Calculations on OsSi15C16 (Cm, no. 8) with DFT-r2SCAN yield a net magnetization of 0.0 μB per atom.
With r2SCAN+rVV10, we obtain for ZrSnSe4 (Imm2, no. 44) a net magnetization of 0.0 μB per atom.
Calculations on CsKPb2Cl6 (Amm2) with r2SCAN+rVV10 yield a net magnetization of 0.0 μB per atom.
With vdW-DF3-opt2, we obtain for chalcopyrite MgSnAs2 (I-42d) a net magnetization of 0.0 μB per atom.
With DFT-r2SCAN, we obtain for Cu7Be (P4/mmm, no. 123) a net magnetization of 0.0 μB per atom.
Calculations on Ta2Nb3O12 (Pbcn) with DFT-r2SCAN (remark: the magnetic order is undecided) yield a net magnetization of 0.0 μB per atom.
Calculations on tetragonal Cu2HgI4 with DFT-r2SCAN yield a net magnetization of 0.0 μB per atom.
Calculations on half-Heusler ThNiSn with r2SCANh yield a net magnetization of 0.0 μB per atom.
With DFT-PBEsol, we obtain for alpha-Zr5Si4 a net magnetization of 0.0 μB per atom.
Calculations on BiCu8In4Al4Te15 (P1, no. 1) with HSEsol yield a net magnetization of 0.0 μB per atom.
Calculations on CdInSbTe (Pmm2, no. 25) with DFT-r2SCAN yield a net magnetization of 0.0 μB per atom.
Calculations on BiCoS (P2_13, no. 198) with r2SCAN+rVV10 yield a net magnetization of 0.0 μB per atom.
With r2SCAN+rVV10, we obtain for CdPbSbAs (Cc, no. 9) a net magnetization of 0.0 μB per atom.
With DFT-r2SCAN, we obtain for powellite (CaMoO4) a net magnetization of 0.0 μB per atom.
Calculations on CaC2-type BaO2 with PBE0 yield a net magnetization of 0.0 μB per atom.
With HSE06+D3, we obtain for SbAsS3 (Pnma) a net magnetization of 0.0 μB per atom.
Calculations on AgGe3Te4 (Pm, no. 6) with r2SCAN+rVV10 yield a net magnetization of 0.0 μB per atom.
With DFT-r2SCAN, we obtain for AgBiW2O8 (C2/m, no. 12) a net magnetization of 0.0 μB per atom.
Calculations on Th5RuSb3 (P6_3/mcm, no. 193) with r2SCAN+rVV10 yield a net magnetization of 0.0 μB per atom.
With DFT-PBEsol, we obtain for YSc3O6 (Ia-3, no. 206) a net magnetization of 0.0 μB per atom.
With DFT-r2SCAN, we obtain for Sc4TiN4 (I4/m, no. 87) a net magnetization of 0.0 μB per atom.
With DFT-r2SCAN, we obtain for Zr7IrO16 (P1, no. 1) (remark: the magnetic order is undecided) a net magnetization of 0.0 μB per atom.
With DFT-HSE06, we obtain for La2Zr2O7 (Fd-3m, no. 227) a net magnetization of 0.0 μB per atom.
With r2SCANh, we obtain for Al7W8TcO32 (Cm) (remark: the magnetic order is undecided) a net magnetization of 0.0 μB per atom.